DFT results

formula	space group	case	theory	remark	result
triclinic Ca2Au8Sn	P-1	-	r2SCAN-L	-	density of states within about 0.4 eV of the Fermi level 0.341 states/eV per atom
rhombohedral NbWTi2C4	R-3m	-	r2SCAN meta-GGA	-	density of states within about 0.4 eV of the Fermi level 0.329 states/eV per atom
HfRu2Si2	I4/mmm	Ge substituting for Si, 1 in 10	rev-vdW-DF2	-	density of states within about 0.4 eV of the Fermi level 0.400 states/eV per atom
tetragonal HfNbRh6	P4/mmm	-	r2SCAN+SOC	-	density of states within about 0.4 eV of the Fermi level 0.694 states/eV per atom
Ba2AgB2O6	C2/m	Si substituting for B, 1 in 6	HISS	doubtful: the average over energy may be far from the value at the Fermi level itself, and can even change the other way	density of states within about 0.4 eV of the Fermi level 0.078 states/eV per atom
rhombohedral LaTiO3	R-3c	-	HSE12s	-	density of states within about 0.4 eV of the Fermi level 0.369 states/eV per atom
V3MnGa2C2	P3m1	-	MS0	-	density of states within about 0.4 eV of the Fermi level 0.459 states/eV per atom; spin polarisation near the Fermi level -22.26 %; largest spin moment on one atom 2.748 μB
cubic Nb3Te	Pm-3n	-	HSE03	-	density of states within about 0.4 eV of the Fermi level 0.424 states/eV per atom
cubic Pt3In8Ga	Pm-3m	neutral point defect In_Pt, 24-atom host supercell	rMS-RPBEl	-	density of states within about 0.4 eV of the Fermi level 0.306 states/eV per atom
cubic Fe3Ge	Fm-3m	point defect Co_Ge, on 1 of 8 sublattice sites	optB88-vdW	-	density of states within about 0.4 eV of the Fermi level 0.913 states/eV per atom; spin polarisation near the Fermi level -20.19 %; net spin moment of the cell 48.63 μB; largest spin moment on one atom 2.505 μB
orthorhombic YLuZr2Co2Ni2Al2	Pmm2	-	BEEF-vdW	-	density of states within about 0.4 eV of the Fermi level 0.934 states/eV per atom
tetragonal MnGaGe	I4/mmm	neutral point defect Vac_Ga, 30-atom host supercell	GGA-PBEsol	-	density of states within about 0.4 eV of the Fermi level 0.519 states/eV per atom; spin polarisation near the Fermi level -34.02 %; net spin moment of the cell 18.33 μB; largest spin moment on one atom 1.948 μB
orthorhombic UMoC2	Pnma	point defect W_Mo, with 12.5% tungsten	r2SCAN meta-GGA	-	density of states within about 0.4 eV of the Fermi level 0.939 states/eV per atom
tetragonal Hf5Cu3	P4/mmm	neutral point defect Vac_Hf (site 3 of 3), 32-atom host supercell	r2SCAN meta-GGA	-	density of states within about 0.4 eV of the Fermi level 0.894 states/eV per atom
monoclinic Ni2CuBi4	P2_1/m	point defect Li_Cu, on 1 of 4 sublattice sites	GGA-PBEsol	-	density of states within about 0.4 eV of the Fermi level 0.408 states/eV per atom
trigonal FeCoAs	P31m	point defect Rh_Co, on 1 of 9 sublattice sites	EV93	-	density of states within about 0.4 eV of the Fermi level 0.859 states/eV per atom; spin polarisation near the Fermi level -49.87 %; net spin moment of the cell 21.65 μB; largest spin moment on one atom 2.484 μB
rhombohedral Co3Al3Si	R-3m	point defect As_Si, on 1 of 4 sublattice sites	v2-sregTM	-	density of states within about 0.4 eV of the Fermi level 0.443 states/eV per atom; spin polarisation near the Fermi level 8.10 %; largest spin moment on one atom 0.483 μB
tetragonal La4Al3FeC4N4	I-42m	-	GGA-PBEsol	-	density of states within about 0.4 eV of the Fermi level 0.349 states/eV per atom; spin polarisation near the Fermi level -39.91 %; largest spin moment on one atom 1.435 μB
trigonal Y6CuBi2	P31m	-	r2SCAN meta-GGA	doubtful: two programs disagree under PBEsol	density of states within about 0.4 eV of the Fermi level 0.689 states/eV per atom
Fe2CrCSn	P4/mmm	neutral Fe-on-Cr antisite, 30-atom cell	mBEEF	-	density of states within about 0.4 eV of the Fermi level 0.636 states/eV per atom; spin polarisation near the Fermi level -24.37 %; net spin moment of the cell 39.52 μB; largest spin moment on one atom 2.801 μB
D022 VAl3	I4/mmm	point defect Co_V, on 1 of 9 sublattice sites	HSE06 hybrid DFT	-	density of states within about 0.4 eV of the Fermi level 0.154 states/eV per atom
tetragonal Ta2NbIr	P4_2/mmc	neutral point defect Nb_Ir, 32-atom host supercell	OFR2	-	density of states within about 0.4 eV of the Fermi level 0.644 states/eV per atom
orthorhombic La2Rh3PtP4	C222	-	optB88-vdW	-	density of states within about 0.4 eV of the Fermi level 0.523 states/eV per atom
orthorhombic NbRhP	Pnma	neutral point defect O_i, 24-atom host supercell	HSE06 hybrid DFT	-	density of states within about 0.4 eV of the Fermi level 0.394 states/eV per atom